When MgHgS2 (space group P3m1) is calculated with rSCAN, the V/N is 24.4 Å³/atom. When Tm3PbC (space group Pm-3m, cubic) is calculated with PET-OMat-S (machine-learned potential), the V/N is 22.6 Å³/atom.